r²SCAN+rVV10 predicts that tetragonal Sn9Te8 [P4/m, No. 83] has a crystallographic density D_x of 6.12 g/cm3, an E_hull (compound itself excluded from the hull) of 126 meV atom⁻¹, a cohesive energy of 3.15 eV per atom and a density of states at the Fermi energy of 0.15 per eV per atom.
hybrid DFT (HSE06) predicts that GeIr2O6 [Pmma] has a crystallographic density D_x of 10.04 g/cm3 and an E_hull (compound itself excluded from the hull) of 40 meV atom⁻¹.
vdW-DF3-opt2 predicts that trigonal RuW18S35 [P3m1, No. 156] has a crystallographic density D_x of 7.87 g/cm3.
DFT (r2SCAN) predicts that trigonal Al2CS [P-3m1, No. 164] has a crystallographic density D_x of 2.56 g/cm3 and a cohesive energy of 5.16 eV per atom.
r²SCAN+rVV10 predicts that trigonal B4AsP3 [P3m1, No. 156] has a crystallographic density D_x of 3.62 g/cm3, an E_hull (compound itself excluded from the hull) of 34 meV atom⁻¹ and a cohesive energy of 5.23 eV per atom.
DFT (r2SCAN) predicts that monoclinic Cu3GaAl8O15 [Cm, No. 8] has a crystallographic density D_x of 4.52 g/cm3.
r²SCAN+rVV10 gives triclinic Hg11O4I2BrCl [P1, No. 1] a crystallographic density D_x of 9.37 g/cm3, an E_hull (compound itself excluded from the hull) of -9 meV atom⁻¹ and a cohesive energy of 1.70 eV per atom.
DFT (r2SCAN) gives tetragonal NaBeAs [P4/nmm, No. 129] a crystallographic density D_x of 3.44 g/cm3, an E_hull (compound itself excluded from the hull) of 25 meV atom⁻¹ and a cohesive energy of 3.09 eV per atom. Experiment gives NaBeAs (Ni2In type, P63/mmc) a density of 3.16 g/cm³ (directly measured density).
r²SCAN+rVV10 gives K4Y5Bi4Se2 [P-3m1] (no spin) a crystallographic density D_x of 4.63 g/cm3, a cohesive energy of 3.86 eV per atom and a density of states at the Fermi energy of 0.243 per eV per atom.
r²SCAN+rVV10 gives orthorhombic GdFeSc30Te16Se32 [Pmm2, No. 25] a crystallographic density D_x of 4.78 g/cm3, an E_hull (compound itself excluded from the hull) of 51 meV atom⁻¹ and a cohesive energy of 4.99 eV per atom.
r²SCAN+rVV10 predicts that cubic Cs2Ge2O3 [I2_13, No. 199] has a crystallographic density D_x of 4.91 g/cm3, an E_hull (compound itself excluded from the hull) of 56 meV atom⁻¹ and a cohesive energy of 4.22 eV per atom.
r²SCAN+rVV10 gives trigonal Sr2MgCl6 [P-3, No. 147] a crystallographic density D_x of 3.25 g/cm3, an E_hull (compound itself excluded from the hull) of 40 meV atom⁻¹ and a cohesive energy of 4.17 eV per atom.
DFT (r2SCAN) gives tetragonal Ta4WC4 [P4/nmm, No. 129] a crystallographic density D_x of 15.07 g/cm3, an E_hull (compound itself excluded from the hull) of 1 meV atom⁻¹, a cohesive energy of 8.42 eV per atom and a density of states at the Fermi energy of 0.44 per eV per atom.
r²SCAN+rVV10 gives Na2Al2Si2Te2Se5S [P1] a crystallographic density D_x of 3.61 g/cm3 and a cohesive energy of 3.76 eV per atom.
DFT (r2SCAN) predicts that MgNi2Ga [Fm-3m] has a crystallographic density D_x of 7.02 g/cm3, an E_hull (compound itself excluded from the hull) of 41 meV atom⁻¹, a cohesive energy of 3.76 eV per atom and a density of states at the Fermi energy of 0.56 per eV per atom.
DFT (r2SCAN) predicts that TiTa2Si6 [C222] has a crystallographic density D_x of 7.47 g/cm3, an E_hull (compound itself excluded from the hull) of -8 meV atom⁻¹ and a density of states at the Fermi energy of 0.21 per eV per atom.